{"formula": "VMnP(100) slab", "sg": "P4/nmm", "case": "thickness t = 6.9 Å", "xc": "DFT (PBE)", "remark": "doubtful", "mean distance to the nearest neighbour [Å]": 2.348, "distance between the film's outermost nuclei [Å]": 5.596, "shortest distance between two atoms [Å]": 2.304}
{"formula": "zincblende InN(110) slab", "case": "thickness t = 10.6 Å", "xc": "DFT (PBEsol)", "mean distance to the nearest neighbour [Å]": 2.120, "distance between the film's outermost nuclei [Å]": 8.931, "shortest distance between two atoms [Å]": 2.061}